Crystal & Space group & Theory & Remark & Net moment [μB per atom] \\
\hline
trigonal Sc15Mg6B18F2 & P31m & r²SCAN & the magnetic order is undecided & 0.06 \\
tetragonal La4ZrN5 & I4 & r²SCAN & - & 0.00 \\
orthorhombic Zn2GaO2(BO3) & Pbam & r²SCAN & - & 0.00 \\
monoclinic NaGdNiWO6 & P21 & HSE06 & - & 0.00 \\
rhombohedral CuTiS2 & R3m & r²SCAN & the magnetic order is undecided & 0.06 \\
orthorhombic NaZr2N3 & Immm & GGA-PBEsol & - & 0.00 \\
rhombohedral CuZn7Al7SnP8S8 & R3m & r2SCANh & - & 0.00 \\
monoclinic Hf3AlBiN2 & P2/m & r²SCAN & - & 0.00 \\